Computed values

Formula & Symmetry & System & Theory & Remark & Result \\
\hline
Ag2CdSiS3Se & Cm & (010) surface, 15.7 Å film & PBEsol & - & conduction band minimum below the vacuum level 4.64 eV \\
Ru$_{2}$Ba$_{3}$O$_{7}$ & No. 139 & - & MACE-MPA-0 (machine-learned potential) & - & formation enthalpy -2.03 eV/atom \\
AlGa$_{3}$N$_{4}$ & No. 121 & neutral nitrogen-site vacancy (V$_{N}$), supercell of 32 atoms & r2SCAN & doubtful & cell spin magnetic moment 0.093 Bohr magnetons; highest spin magnetic moment among all atomic sites 0.022 Bohr magnetons \\
Al$_{3}$AuSc$_{2}$(10$\bar{1}$0) surface & No. 194 & slab thickness = 13.9 Å & BEEF-vdW & - & density of electronic states g(E) within roughly 0.2 eV on either side of the Fermi level 0.853 states/eV per atom \\
CuCoTi$_{2}$ & No. 99 & - & r2SCAN & - & a 3.054 Å; length of lattice vector c 5.934 Å \\
ZrMn2B2 & I4/mmm & (100) surface, 8.4 Å film & PBEsol & - & density of electronic states g(E) within roughly 0.2 eV on either side of the Fermi level 0.697 states/eV per atom; spin polarization around the Fermi energy 16.48 %; highest spin magnetic moment among all atomic sites 2.502 Bohr magnetons \\
GaAuCa$_{2}$(1 1 0) surface & No. 225 & slab thickness = 5.1 Å & r2SCAN & doubtful & density of electronic states g(E) within roughly 0.2 eV on either side of the Fermi level 0.653 states/eV per atom \\
Na2CdTiO4 & I-4 & N substituting for O, 1 in 16 & HISS & - & calculated largest energy gap near the Fermi level 3.402 eV; calculated energy gap between occupied and unoccupied states 3.402 eV; cell spin magnetic moment 1 Bohr magnetons; highest spin magnetic moment among all atomic sites 0.700 Bohr magnetons \\
Ti3MoIr & Cmcm & (001) surface, 6.6 Å film & PBEsol & - & density of electronic states g(E) within roughly 0.2 eV on either side of the Fermi level 0.914 states/eV per atom \\
Cs2NaWF6 & Fm-3m & neutral Na interstitial, 30-atom cell, from the pure elements & PET-MAD-S 1.6 (machine-learned potential) & - & E$_{f}$ 1.38 eV \\
MnTi$_{3}$La$_{2}$B$_{4}$ & No. 21 & - & PBEsol & - & formation enthalpy -0.13 eV/atom \\
Rh$_{4}$IrNb$_{5}$(1 1 0) surface & No. 123 & slab thickness = 8.0 Å & HSE06 & doubtful: it includes the strain energy of another functional's geometry & surface formation energy 2.75 J/m^2 \\